DFT results

At the DFT-LDA level, TiZrPtSe6 in No. 149 shows a ΔEf of -0.89 eV/atom.
At the r2SCAN meta-GGA level, TiAuAl in No. 216 shows a single-crystal elastic constant C44 of 77.07 GPa, an isotropic Poisson ratio (VRH) of 0.298, an isotropic aggregate VP of 5.132 km s⁻¹, a vt (polycrystal) of 2.753 km s⁻¹ and a Debye temperature ΘD from the average sound velocity of 345.4 K.
At the r2SCAN meta-GGA level, Li2SnGeSe3S in No. 8 (biaxial ε∥ = +0.8%, (100) plane) shows a lattice parameter along the a axis of 8.475 Å, a lattice constant b of 9.696 Å, a lattice parameter c of 6.144 Å, a crystal density of 4.034 g cm⁻³, an average nearest-neighbour interatomic distance of 2.409 Å and a distance from germanium to the closest atom in its first coordination shell of 2.253 Å.
At the PET-MAD-S 1.6+D3(BJ) (machine-learned potential) level, RbKO2 in No. 15 (uniaxially strained by +1.5% along [001]) shows an elastic strain energy of 0.345 meV atom⁻¹ and a uniaxial stress (tension positive) of 0.348 GPa.
According to DFT (PBEsol), Cd4RhCu in No. 97 has a crystal density of 9.303 g cm⁻³, an average nearest-neighbour interatomic distance of 2.706 Å, a lattice parameter along the a axis of 6.409 Å, a lattice parameter c of 5.355 Å and an average distance from the Cd site to its 15 nearest neighbors of 3.159 Å.
According to r2SCAN+rVV10, manganese gallate (MnGa2O4) in No. 164 (remark: not the ground state) has a ΔEf of -2.01 eV/atom.
At the r2SCAN+rVV10 level, ScAl3N4 in No. 156 (biaxial ε∥ = +0.5%, (0001) plane) shows a computed lowest direct band-gap energy E_dir of 3.388 eV.
At the PET-OMAD-S (machine-learned potential) level, hafnium nitride (HfN) in No. 194 shows a Hill shear modulus of 152.7 GPa, an E_Hill of 380.1 GPa, a single-crystal elastic constant C11 of 466.1 GPa, a single-crystal elastic constant C12 of 160.7 GPa, a single-crystal elastic constant C13 of 124.1 GPa and a single-crystal elastic constant C33 of 485.1 GPa. As measured, HfN (Fm-3m) has a shear modulus of 141 GPa (isotropic average) and a Young's modulus of 420 GPa (ceramic, 298 K, stoichiometric, porosity unknown).